Simulation summary

At the r²SCAN+D3 level, Cd₂SI₂ [#156] shows a crystal density of 5.38 g cm⁻³ and an energy relative to the most stable decomposition products of 95 meV atom⁻¹.